{"formula": "Rh2NiAl", "sg": "Fm-3m, #225", "xc": "HISS", "calculated band gap Eg [eV]": 0.0}
{"formula": "AgSn", "sg": "I4/m, #87", "case": "(101) slab, 8.9 Å film", "xc": "HSE", "calculated band gap Eg [eV]": 0.0}